[DFT (PBE)] Y2ScInN4 (I-4m2), (001)-plane biaxial strain: +4.5%: out-of-plane strain normal to (001) = -2.928 %
[PBE+D3(BJ)] W3MoS3Se5 (P3m1), -3.6% biaxial strain in the (0001) plane: electron effective mass = 0.48 m0